{"compound": "Fe₃GaZn₂", "space_group": "P6/mmm, #191", "system": "at the lattice parameters of Fe₃GaSn₂", "method": "DFT-PBEsol", "net magnetic moment μ [Bohr magnetons per atom]": 0.0}
{"compound": "Cu₃MnNi₄", "space_group": "Fmm2, #42", "method": "r²SCAN+rVV10", "net magnetic moment μ [Bohr magnetons per atom]": 0.8}
{"compound": "manganese metasilicate (MnSiO₃)", "space_group": "R3̄, #148", "system": "biaxially strained by +1.6% in the (0001) plane", "method": "DFT-PBEsol", "net magnetic moment μ [Bohr magnetons per atom]": 0.0}
{"compound": "zircon gadolinium vanadate", "method": "DFT-r2SCAN", "net magnetic moment μ [Bohr magnetons per atom]": 1.2}
{"compound": "CrI₆Na₂Sn", "space_group": "R3, #146", "method": "PBEsol+SOC", "net magnetic moment μ [Bohr magnetons per atom]": 0.4}
{"compound": "CaO₄Ru", "space_group": "I4₁/a, #88", "system": "+1% (001) biaxial strain, out-of-plane dimension fixed", "method": "r²SCAN0", "net magnetic moment μ [Bohr magnetons per atom]": 0.0}
{"compound": "L12 Pd₃V", "method": "PBEsol+SOC", "net magnetic moment μ [Bohr magnetons per atom]": 0.3}
{"compound": "CoFe₂", "space_group": "I4/mmm, #139", "system": "under 12 GPa", "method": "DFT-r2SCAN", "net magnetic moment μ [Bohr magnetons per atom]": 2.4}
{"compound": "As₂CuMn₂O₈", "space_group": "P1̄, #2", "system": "at the lattice parameters of CuZn₂As₂O₈", "method": "DFT-r2SCAN", "net magnetic moment μ [Bohr magnetons per atom]": 0.8}
{"compound": "Ir₃Ni", "space_group": "R3̄m, #166", "method": "DFT-r2SCAN", "net magnetic moment μ [Bohr magnetons per atom]": 0.2}
{"compound": "AlCuPtRu", "space_group": "P4₂/mmc, #131", "method": "DFT-PBEsol", "net magnetic moment μ [Bohr magnetons per atom]": 0.1}
{"compound": "NiFe5", "space_group": "P2/m", "method": "HISS", "net magnetic moment μ [Bohr magnetons per atom]": 2.7}
{"compound": "PtMn", "space_group": "P4/mmm", "system": "+0.75% biaxial strain in the (110) plane", "method": "SCAN", "net magnetic moment μ [Bohr magnetons per atom]": 0.0}
{"compound": "Cr2Ni3Pt3", "space_group": "Fmmm", "method": "DFT-HSE06", "remark": "doubtful: the cell isn't fully relaxed", "net magnetic moment μ [Bohr magnetons per atom]": 1.3}
{"compound": "Co₂CuW", "space_group": "I4/mmm, #139", "system": "at the lattice parameters of WRh₂Cu", "method": "r²SCAN+rVV10", "net magnetic moment μ [Bohr magnetons per atom]": 0.7}
{"compound": "iron distannide (FeSn₂)", "space_group": "I4/mcm, #140", "method": "PBEsol+SOC", "remark": "not the ground state", "net magnetic moment μ [Bohr magnetons per atom]": 0.5}
{"compound": "ReSe₂Te₂W", "space_group": "P3m1, #156", "method": "DFT-HSE06", "net magnetic moment μ [Bohr magnetons per atom]": 0.2}
{"compound": "Ag₂Co₃Ni", "space_group": "C2/m, #12", "method": "DFT (LDA)", "net magnetic moment μ [Bohr magnetons per atom]": 0.9}
{"compound": "FeO", "space_group": "Cmc21", "system": "on the lattice of CoO", "method": "DFT-PBEsol", "net magnetic moment μ [Bohr magnetons per atom]": 0.0}
{"compound": "IrMoO₆Ru", "space_group": "P3m1, #156", "system": "biaxially strained by -1% in the (0001) plane", "method": "DFT-PBEsol", "net magnetic moment μ [Bohr magnetons per atom]": 0.2}
{"compound": "CMgMoNi₂", "space_group": "P4/mmm, #123", "method": "DFT (LDA)", "net magnetic moment μ [Bohr magnetons per atom]": 0.2}
{"compound": "Ba₃S₆Ti₂", "space_group": "I4/mmm, #139", "method": "DFT-r2SCAN", "net magnetic moment μ [Bohr magnetons per atom]": 0.1}
{"compound": "Cl₃Cu", "space_group": "C2/m, #12", "method": "PBEsol+D3(BJ)", "net magnetic moment μ [Bohr magnetons per atom]": 0.0}
{"compound": "Sc2MnAuC", "space_group": "P4/mmm", "system": "at 4 GPa", "method": "DFT (LDA)", "remark": "not the ground state", "net magnetic moment μ [Bohr magnetons per atom]": 0.3}